When PdAgO2 (Pmmm) (-2% biaxial strain in the (001) plane) is calculated with rev-vdW-DF2, the V/N is 13 A^3/atom. When SrAlSnH (No. 156) is calculated with r2SCAN, the V/N is 22 A^3/atom. When In4AlPAs4 (I-4m2) is calculated with PET-OMAD-S (machine-learned potential), the V/N is 27 A^3/atom. When BaCaAg2As2 (P-3m1) (-1% biaxial strain in the (11-20) plane) is calculated with revPBE0+SOC, the V/N is 25 A^3/atom.